DFT results

At the DFT-HSE06 level, hexagonal NiPZr (P6<sub>3</sub>/mmc, No. 194) shows a DOS within ~0.2 eV of E<sub>F</sub> of 0.427 states/eV per atom.